{"compound": "rhombohedral F6 Sn1 Zn1", "space_group": "R-3", "system": "small electron polaron", "method": "DFT (r2SCAN)", "polaron binding energy [eV]": 0.34, "level position below the CBM [eV]": 2.09, "structural distortion energy ΔE_dist [eV]": 1.75, "hopping barrier [eV]": 0.34}
{"compound": "rhombohedral Ga2 Mg1 S2 Se2", "space_group": "R-3m", "system": "Mg antisite on the Ga site (Mg(Ga))", "method": "hybrid DFT (HSE06)", "(+/-) thermodynamic transition level above the valence band edge [eV]": 0.75, "(+/-) thermodynamic transition level below the conduction band edge [eV]": 1.63}
{"compound": "BaSc2Si3O10", "space_group": "P21/m", "system": "Sm on Sc's site, in the growth that favours it most", "method": "r2SCAN with HSE06 band edges", "formation energy (charge 0, Fermi level at VBM) [eV]": 0.20}
{"compound": "tetragonal As2 Zn1", "space_group": "P4_32_12", "system": "Te at the As position (Te(As)), 8b position, fractional coordinates 0.0, 0.98, 0.87, optimal growth conditions for forming the defect", "method": "r2SCAN with HSE06 band edges", "remark": "further charges may be stable", "E_form (E_F at midgap) [eV]": 1.10}